Calculations on an O atom (bonded to 3 In and 1 Zn at 1.91 to 2.29 Å) in am-InGaZnO4 (sample 6, generated by quenching, no defect introduced) with r²SCAN with semicore states (remark: such values missed their lab check; a learned potential made the glass) yield an oxygen-17 quadrupolar coupling C_Q of -1.96 MHz.

Calculations on an O atom (bonded to 1 In, 1 Ga and 1 Zn; 3.67 Å from the defect) at an O vacancy (charge 0; the missing O was bonded to 1 In, 1 Ga and 1 Zn; nearest metals Ga at 1.4 Å, Zn at 1.6 Å, In at 2.4 Å, Ga at 3.1 Å and In at 3.4 Å) in a-InGaZnO (In:Ga:Zn = 1:3:2) with HSE06 on r²SCAN geometries (remark: such values missed their lab check; a learned potential made the glass) yield an oxygen-17 quadrupolar coupling C_Q of 5.25 MHz.

With r2SCAN, we obtain for an O atom (neighbours Ga at 1.86 Å (which has 3 O), Ga at 1.87 Å (4 O), In at 2.33 Å (5 O), In at 2.47 Å (6 O); 2.11 Å from the defect) at an O vacancy holding one H (charge +1; as H on metal; the missing O was bonded to 1 In and 2 Ga; nearest metals Ga at 1.7 Å, Ga at 1.9 Å, In at 2.2 Å, Ga at 3.4 Å and In at 3.4 Å) in a-InGaZnO (In:Ga:Zn = 1:4:1) (remark: such values missed their lab check; a learned potential made the glass) an oxygen-17 quadrupolar coupling C_Q of -3.81 MHz and a η (EFG) of 0.35.

With LAK on r²SCAN geometries, we obtain for an O atom (bonded to 4 Zn; 3.49 Å from the defect) at an O vacancy holding one H (charge +1; as H on metal; the missing O was bonded to 4 Zn; nearest metals Zn at 1.7 Å, Zn at 2.0 Å, Zn at 2.4 Å, Zn at 2.6 Å and Zn at 3.4 Å) in amorphous In-Zn oxide (In:Zn = 1:3) (remark: such values missed their lab check; a learned potential made the glass; includes a lasting rearrangement of the glass; the sign means little, as η is near 1) an oxygen-17 quadrupolar coupling C_Q of -2.53 MHz.

With r2SCAN, we obtain for an O atom (bonded to 1 In, 1 Ga and 2 Zn at 1.90 to 2.47 Å) in a-InGaZnO (In:Ga:Zn = 1:3:6) (sample 4, generated by quenching, no defect introduced) (remark: such values missed their lab check; a learned potential made the glass) an oxygen-17 quadrupolar coupling C_Q of 1.64 MHz and a η (EFG) of 0.87.